DFT results

Q: What does r2SCAN give for interstitial H in θ-Al2O3 [C2/m] (charge -1, Cs symmetry, local vibrational mode: the highest of 3, an asymmetric Al-H-Al stretch)?
A: The share of the mode's kinetic energy (on the defect's H) is 0.98.

Q: What does r2SCAN give for C on Si's site next to Si on C's site in 4H-SiC [P63mc] (4H polytype, charge +1, Cs symmetry, local vibrational mode: the highest of 5) (remark: may lie within the host's longitudinal optical band)?
A: The share of the mode's kinetic energy (on the defect's C) is 0.66, the share of the mode's kinetic energy (on the defect's Si) is 0.08, the share of the mode's kinetic energy (on a C 1.65 Å from the defect's C) is 0.07, the share of the mode's kinetic energy (on a C 1.66 Å from the defect's C) is 0.07, the share of the mode's kinetic energy (on a C 1.67 Å from the defect's C) is 0.06 and the angle of the motion from the c axis (for the defect's C) is 66 degrees.

Q: What does r2SCAN give for B on Ga's site next to Cd on Ga's site in wurtzite GaN [P63mc] (charge -1, C1 symmetry, local vibrational mode: the 7th highest of 7, in a phonon gap)?
A: The share of the mode's kinetic energy (on an N 1.57 Å from the defect's B) is 0.24, the share of the mode's kinetic energy (on the defect's B) is 0.22, the share of the mode's kinetic energy (on an N 1.65 Å from the defect's B) is 0.16, the share of the mode's kinetic energy (on an N 1.69 Å from the defect's B) is 0.13, the share of the mode's kinetic energy (on an N 1.71 Å from the defect's B) is 0.07 and the angle of the motion from the c axis (for the defect's B) is 62 degrees.

Q: What does r2SCAN give for the O_As-Si_Al complex in B3 AlAs (charge 0, C3v symmetry, local vibrational mode: the 8th highest of 8, 2-fold degenerate, in a phonon gap)?
A: The share of the mode's kinetic energy (on an Al 1.90 Å from the defect's O, the highest in share of 3 such) is 0.13, the share of the mode's kinetic energy (on the defect's O) is 0.13, the share of the mode's kinetic energy (on an Al 1.90 Å from the defect's O, the 2nd highest in share of 3 such) is 0.13, the share of the mode's kinetic energy (on an Al 1.90 Å from the defect's O, the 3rd highest in share of 3 such) is 0.13, the share of the mode's kinetic energy (on a nearby As, the highest in share of 3 such) is 0.05 and the share of the mode's kinetic energy (on a nearby As, the 2nd highest in share of 3 such) is 0.05.